DFT results

HSE06 on r2SCAN geometries gives Sb on P's site at the In core of the 90° Shockley partial in InP (space group F-43m) (Burgers vector 1/6⟨112⟩, line along ⟨110⟩, glide plane (111), core structure: glide set, with the double-period reconstruction, one defect per 16.7 Å of line) (remark: the same calculation in r2SCAN missed its lab check in Si; the core shifts or is rebuilt, so it depends on the defects' spacing; includes the potential of a charged line, which depends on the cell) a dislocation binding energy (positive = attractive), EF at 64% of the gap above the VBM, charge +2 at the core and 0 in the bulk of 0.64 eV.
HSE06 on r2SCAN geometries predicts that Ga-site In at an a-type TED in hexagonal GaN (space group P63mc, no. 186) (Burgers vector 1/3⟨11-20⟩, line along [0001], glide plane (1-100), core structure: 8 ring, one defect per 10.4 Å of line) (remark: the same calculation in r2SCAN missed its lab check in Si; the clean core has a lower form, which was corrected for) has a binding energy to the dislocation in charge state 0 (positive = attractive) of 1.33 eV.
DFT-r2SCAN gives H_i at the 30° Zn-core Shockley partial in cubic ZnTe (space group F-43m, no. 216) (Burgers vector 1/6⟨112⟩, line along ⟨110⟩, glide plane (111), core structure: glide set, unreconstructed, one defect per 17.3 Å of line) (remark: this method missed its lab check in Si; includes the potential of a charged line, which depends on the cell) a binding energy to the dislocation (positive = attractive) at a Fermi level 0.44 eV above the VBM of 1.22 eV and a binding energy to the dislocation (positive = attractive) at a Fermi level 1.04 eV above the VBM of 1.99 eV.
HSE06 on r2SCAN geometries predicts that substitutional Fe on the Ga site at the Ga core of the undissociated 60° dislocation in cubic GaAs (space group F-43m, no. 216) (Burgers vector 1/2⟨110⟩, line along ⟨110⟩, glide plane (111), core structure: glide set, with a 5/7 ring and a single period, one defect per 16.0 Å of line) (remark: the same calculation in r2SCAN missed its lab check in Si; includes the potential of a charged line, which depends on the cell) has a binding energy to the dislocation in charge state -1 (positive = attractive) of 0.53 eV.
HSE06 on r2SCAN geometries gives the Si vacancy at the C core of the Lomer edge dislocation in SiC (space group F-43m) (Burgers vector 1/2⟨110⟩, line along ⟨110⟩, glide plane (001), core structure: 5/7 ring, one defect per 12.3 Å of line) (remark: the same calculation in r2SCAN missed its lab check in Si; the crystal between the cell's cores is strongly sheared; a neighbour fills the vacancy at the core or in the bulk) a binding energy to the dislocation (positive = attractive) at a Fermi level 0.34 eV above the VBM of 1.83 eV and a binding energy to the dislocation (positive = attractive) at a Fermi level 2.18 eV above the VBM of 3.63 eV.
r2SCAN on PBEsol geometries gives Mn_W at a ⟨100⟩-type edge dislocation in cubic W (space group Im-3m, no. 229) (dislocation with b = ⟨100⟩ lying along ⟨011⟩ in the (011) slip plane, defect–image distance 8.9 Å along the line) (remark: this method missed its lab check) a binding energy to the dislocation (positive = attractive) of 1.46 eV.
HSE06 on r2SCAN geometries predicts that substitutional Pb on the Si site at a perfect 60° dislocation in cubic Si (space group Fd-3m, no. 227) (Burgers vector 1/2⟨110⟩, line along ⟨110⟩, glide plane (111), core structure: glide set, with a 5/7 ring and its core atoms paired along the line, one defect per 15.4 Å of line) (remark: the same calculation in r2SCAN missed its lab check) has a binding energy to the dislocation (positive = attractive) at a Fermi level 0.23 eV above the VBM of 1.00 eV and a binding energy to the dislocation (positive = attractive) at a Fermi level 0.73 eV above the VBM of 1.00 eV.
DFT-r2SCAN predicts that interstitial Ti at the 90° Shockley partial in Ge (space group Fd-3m) (Burgers vector 1/6⟨112⟩, line along ⟨110⟩, glide plane (111), core structure: glide set, with the double-period reconstruction, one defect per 16.1 Å of line) (remark: this method missed its lab check in Si) has a binding energy to the dislocation (positive = attractive) for a mid-gap Fermi level, charge state 0 at the core and +1 in the bulk of 0.96 eV.
dielectric-dependent r2SCAN hybrid on r2SCAN geometries gives substitutional Y on the Al site at a mixed-type threading dislocation with b = a + c in hexagonal AlN (space group P63mc, no. 186) (1/3⟨11-23⟩ dislocation on (1-100), line parallel to [0001], energetically preferred core among those found, defect–defect distance along the line 10.0 Å) (remark: the same calculation in r2SCAN missed its lab check in Si; may not be converged with the cell's size) a binding energy to the dislocation in charge state 0 (positive = attractive) of 2.81 eV.
dielectric-dependent r2SCAN hybrid on r2SCAN geometries gives Cu_i at the 30° Ga-core Shockley partial in cubic GaP (space group F-43m, no. 216) (Burgers vector 1/6⟨112⟩, line along ⟨110⟩, glide plane (111), core structure: glide set, with its core atoms paired along the line, one defect per 15.4 Å of line) (remark: the same calculation in r2SCAN missed its lab check in Si; includes the potential of a charged line, which depends on the cell) a binding energy to the dislocation in charge state +1 (positive = attractive) of 0.72 eV.
DFT-PBEsol gives substitutional Mo on the Nb site at the 1/2⟨111⟩ edge dislocation in cubic Nb (space group Im-3m, no. 229) (dislocation with b = 1/2⟨111⟩ lying along ⟨112⟩ in the (110) slip plane, defect–image distance 8.0 Å along the line) (remark: the same calculation in r2SCAN missed its lab check in other metals; only the best place tried, as it's hardly bound or is repelled) a binding energy to the dislocation (positive = attractive) of 0.01 eV.
HSE06 on r2SCAN geometries gives Na on Zn's site at the perfect screw dislocation in ZnSe (space group F-43m) (Burgers vector 1/2⟨110⟩, line along ⟨110⟩, lowest core structure found, one defect per 16.0 Å of line) (remark: the same calculation in r2SCAN missed its lab check in Si; the core shifts or is rebuilt, so it depends on the defects' spacing) a binding energy to the dislocation in charge state -1 (positive = attractive) of 0.97 eV.